| Formula | Symmetry | Case | expt. | Method | Remark | Result |
|---|---|---|---|---|---|---|
| TiTaC2 | R-3m, no. 166 | zirconium substitutional on tantalum (ZrTa), 1 in 7 | - | DFT-PBEsol | - | unit-cell edge length a 3.107 Å; cell length c 15.15 Å; mean dopant–neighbour distance over the 6 closest atoms 2.251 Å; atomic volume change ΔΩ/Ω0 1.093 % |
| alpha-SnO | P4/nmm | Ga substituting for Sn, 1 in 16 | - | DFT (LDA) | doubtful: it includes the strain energy of another functional's geometry | ΔE_sub 0.46 eV |
| (010) PtPdSi2 surface | P2_1/m, no. 11 | 3.6 Å film | - | DFT (LDA) | - | DOS within ~0.2 eV of EF 0.645 states/eV per atom |
| (010) TiTaSi4 surface | Amm2, no. 38 | 5.3 Å film | - | r²SCAN+SOC | - | DOS within ~0.2 eV of EF 0.585 states/eV per atom |
| Na2PdAs2 | Cmcm, no. 63 | - | - | DFT-PBEsol | doubtful: it includes the strain energy of another functional's geometry | formation energy -0.35 eV per atom |
| MgZn5O6 | P31m | - | - | MACE-MPA-0+D3(BJ) (machine-learned potential) | - | formation energy -1.79 eV per atom |
| η2-AlCu | C2/m, no. 12 | neutral copper vacancy (VCu) (site 2 of 3), 30-atom cell, Cu-rich | - | DFT (LDA) | doubtful: it includes the strain energy of another functional's geometry | defect formation energy 1.25 eV |
| tantalum diboride | - | (11-20)-oriented film, about 9 Å thick, with Mo for the outermost Ta | - | DFT-PBEsol | - | mean nearest-neighbour distance 1.972 Å; z_max − z_min of the atomic positions 7.756 Å; distance from a substituted site to the nearest host atom in the film 2.294 Å |
| Al2NP | R-3m, no. 166 | carbon substitutional on nitrogen (CN), 1 in 7 | - | DFT-r2SCAN | doubtful | DOS within ~0.4 eV of EF 0.148 states/eV per atom |
| (10-10) YAgSi surface | P-62m, no. 189 | 6.0 Å film | - | MACE-MPA-0 (machine-learned potential) | - | surface energy γ 1.43 J/m² |
| silicon carbide | Cmc2_1, no. 36 | nitrogen substitutional on carbon (NC) (site 1 of 2), under +2% of biaxial strain in the (11-20) plane, 1 in 16 | - | DFT-PBEsol | - | ΔE_sub -0.20 eV |
| Be3ZnO4 | Amm2 | - | - | MACE-MPA-0 (machine-learned potential) | - | bulk modulus B0 158 GPa |
| (010) HfTiNbN3 surface | Imm2, no. 44 | 6.5 Å film | - | MACE-MPA-0 (machine-learned potential) | - | surface energy γ 1.27 J/m² |
| ordered Ba1.5Sr0.5S3 | Imm2, no. 44 | - | - | PET-OMat-S+D3(BJ) (machine-learned potential) | - | Debye temperature from elastic constants 225.5 K |
| WMoC | P2_12_12, no. 18 | neutral tungsten vacancy (VW), 24-atom cell | - | DFT-PBEsol | - | DOS within ~0.4 eV of EF 0.498 states/eV per atom |
| (11-20) ordered AlP0.75As0.25 surface | R3m, no. 160 | 3.9 Å film | - | DFT-PBE | - | E_vac − E_CBM 3.74 eV |
| (11-20) CoCu surface | P-6m2, no. 187 | 6.1 Å film | - | PET-OMat-S (machine-learned potential) | - | surface energy γ 1.97 J/m² |
| TiCu | - | (11-20)-oriented film, about 8 Å thick, with W for the outermost Ti | - | DFT-PBEsol | - | DOS within ~0.2 eV of EF 1.002 states/eV per atom |
| ordered In0.5Ga0.5S0.25Se0.75 | P3m1, no. 156 | neutral selenium vacancy (VSe) (site 1 of 3), under +1% of biaxial strain in the (0001) plane (on the ordered crystal's own axes), 32-atom cell | - | PBE+D3(BJ) | - | mean radial displacement of the defect's first coordination shell (positive outward) -0.271 Å; maximum host-atom displacement 0.279 Å |
| Cd2HgTe3 | I-4m2 | neutral Cd interstitial, 30-atom cell | - | HSE06@PBE | - | calculated maximum gap around the Fermi energy 1.091 eV; calculated gap between the highest occupied and lowest unoccupied levels 1.091 eV |
| TiCuAl2 | P4/mmm, no. 123 | neutral titanium vacancy (VTi), 32-atom cell, from the pure elements | - | PET-OMAD-S (machine-learned potential) | - | defect formation energy 2.08 eV |
| (110) zinc-blende Si0.5Ge0.5 surface | F-43m, no. 216 | 6.0 Å film, hydrogen-capped | Si0.5Ge0.5 (alloy, amorphous): optical gap = 1.45 eV (film, hydrogenated a-Si,Ge:H, about 50 at.% Ge, glow discharge, Tauc plot) | GLLB-SC | - | calculated Eg 2.37 eV |
| CaRh2O4 | Fd-3m | - | - | DFT-PBE | - | unit-cell edge length a 8.949 Å |
| ordered PtS0.5Se0.5Te | Pm, no. 6 | neutral sulfur vacancy (VS), 24-atom cell | - | rev-vdW-DF2 | - | mean radial displacement of the defect's first coordination shell (positive outward) 0.070 Å; maximum host-atom displacement 0.176 Å |